Calculated properties

According to DFT-r2SCAN, monoclinic In8TeSeS6 (space group Cm) (-1.5% biaxial strain in the (010) plane, other dimensions held) has an electron effective mass of 0.36 m_e.
At the DFT-PBE level, tetragonal Pb3Ti2O7 (space group I4/mmm) (on the lattice of Pb3Zr2O7) shows an electron effective mass of 0.88 m_e.
According to DFT-PBE, a sheet of GaSBr has an electron effective mass of 0.74 m_e.
At the DFT-r2SCAN level, orthorhombic CrO3 (space group Ama2) (+1% uniaxial strain along [100]) (remark: doubtful) shows an electron effective mass of 7.82 m_e.
According to vdW-DF-cx, monoclinic InSe has an electron effective mass of 0.20 m_e. In the lab, InSe (phase not stated) shows an electron mass of 0.143 m_e.
According to DFT-PBE, trigonal GeSnS3Se (space group P3m1) has an electron effective mass of 0.38 m_e.
At the DFT-PBE level, In2GaAlO6 (space group R3) (-0.8% biaxial strain in the (0001) plane) shows an electron effective mass of 0.22 m_e.
According to mBJ, trigonal AlBN2 (space group P3m1) (at 8 GPa) (remark: doubtful) has an electron effective mass of 0.50 m_e.
According to WC, Hf3TiS8 (space group P2/m) (on the lattice of Hf3ZrS8) (remark: doubtful) has an electron effective mass of 0.75 m_e.
At the DFT-PBEsol level, monoclinic GeSi2O6 (space group C2) (-2% uniaxial strain along [100]) shows an electron effective mass of 0.53 m_e.
According to DFT-r2SCAN, orthorhombic SnGe2SiO8 (space group Pmmm) has an electron effective mass of 0.28 m_e.
According to DFT-PBE, B2NP (space group R3m) has an electron effective mass of 0.41 m_e.
According to DFT-PBE, Sc2GeHfO6 (space group R-3) (at 3 GPa) has an electron effective mass of 1.24 m_e.
At the vdW-DF2 level, trigonal Al2ScN3 (space group P3m1) shows an electron effective mass of 0.82 m_e.
At the DFT-r2SCAN level, rhombohedral K4CdP2 (space group R-3m) shows an electron effective mass of 0.29 m_e.
According to DFT-PBEsol, rhombohedral LiSbOTe (space group R3m) has an electron effective mass of 0.27 m_e.